## calcite-type GaBO3, Zn substituting for B, 1 in 8
DFT-r2SCAN results
ΔE$_{sub}$: 6.5 eV

## B3 TiC
DFT-PBE results
calculated minimum vertical band gap: 0.453 eV

## NaLiGeTeO6 in R3
B3LYP results
remark: doubtful: it includes the strain energy of another functional's geometry
energy relative to the composition-weighted average of Na$_2$GeTeO$_6$ and Li$_2$GeTeO$_6$ in their R3 forms: 4.841 meV/atom

## NiCuO$_4$ in #74
CHGNet 0.3.0 (machine-learned potential) results
G$_{VRH}$: 30.51 GPa
Young's modulus (Voigt–Reuss–Hill average): 78.62 GPa
isotropic Poisson ratio (VRH): 0.288
v$_L$ (polycrystal): 4.737 km/s
isotropic aggregate V$_S$: 2.584 km/s
elastic-constant Debye temperature T$_D$: 382.6 K

## TaSiC$_2$ in #156, substitutional Nb on the Ta site (NbTa) (site 1 of 2), under +1.5% of biaxial strain in the (0001) plane (on the ordered crystal's own axes), 1 in 8
DFT-PBE results
ΔE$_{sub}$: 0.1 eV

## Ta2VC3 in C2/c, (010) surface, 4.6 Å film
SevenNet-0 (machine-learned potential) results
surface energy: 2.9 J/m²

## YMn6SnGe5 in P-6m2
MACE-MPA-0 (machine-learned potential) results
isotropic aggregate V$_S$: 3.210 km/s
elastic-constant Debye temperature T$_D$: 425.3 K

## TiHfCN in #160, neutral antisite N on the C sublattice (NC), 28-atom cell
LAK results
DOS near E$_F$ (about ±0.4 eV): 0.293 states/eV per atom

## LuNi2B2C in I4/mmm, (100) surface, 6.9 Å film
DFT-r2SCAN results
vacuum work function: 4.3 eV

## SiO$_2$ in #1, substitutional B on the Si site (BSi) (site 2 of 4), 1 in 8
DFT (LDA) results
net magnetic moment of the simulation cell (spin only): 1 Bohr magnetons
largest on-site spin moment: 0.246 Bohr magnetons

## kesterite Cu$_2$ZnSnS$_4$, neutral vacancy on the Zn sublattice (VZn), 32-atom cell
DFT-PBE results
mean outward relaxation of the nearest neighbours around the defect: -0.047 Å
largest host-atom relaxation distance: 0.096 Å

## trirutile MgSb$_2$O$_6$(100) slab, 9.4 Å film
HSEsol results
ionization potential: 9.5 eV

## InTe in #160, atomically thin sheet, 1 layer
PBE+D3(BJ) results
mean nearest-neighbor separation: 2.825 Å
thickness between the outermost atoms: 5.607 Å
a-axis length: 4.311 Å

## CaCo2P2 in I4/mmm, (100) surface, 5.7 Å film
DFT (LDA) results
remark: doubtful: it includes the strain energy of another functional's geometry
surface energy: 1.7 J/m²

## WMoSSe$_3$ in #8, atomically thin sheet, 2 layers
DFT-HSE06 results
remark: doubtful
ionization potential: 5.7 eV

## Ni in Fm-3m
DFT-PBE results
magnetic moment per atom: 0.6 μB per atom
lab value: saturation moment per atom 0.6 μB (bulk)